crystal  space group  case  theory  result
MgZnO2  Pmmn  -  PBEsol  a-axis lattice constant 3.008 Å; unit-cell edge length b 4.241 Å; c-axis lattice parameter 5.987 Å; ρ 5.291 g/cc; average nearest-neighbor distance ⟨d_NN⟩ 2.105 Å; mean bond length at the Zn site for 6-fold coordination 2.136 Å
C40 CrSi2  P6222  Er-for-Cr substitution (Er_Cr), 1 of 9 replaced  PBEsol  a-axis lattice constant 4.477 Å; c-axis lattice parameter 6.343 Å; mean dopant–neighbour distance over the 10 closest atoms 2.622 Å; per-atom volume change ΔV/V_0 5.442 %